First-principles data

S substituting for Sc at the coincidence interface of Al3Sc(111) with Ti-terminated TiN(111), one solute atom per 0.87 nm², matched at 1:4 surface cells, rotated by 0°, TiN strained by -3.4% and -3.4% by DFT (PBEsol) (remark: not checked against measurements; an idealized interface, with no sites tried inside the TiN) -> impurity segregation energy at the most favourable site with respect to a substitutional lattice site in bulk Al3Sc (negative = exothermic) -2.31 eV